First-principles data

When gaseous LaH(OEt)2 (name: diethoxohydridolanthanum) is calculated with ωB97X-D3(BJ), the La-H distance (center to ligand) is 2.184 Å, the La-O distance (center to ligand) is 2.165 Å, the H-La-O angle is 111 degrees and the O-La-O angle is 113 degrees.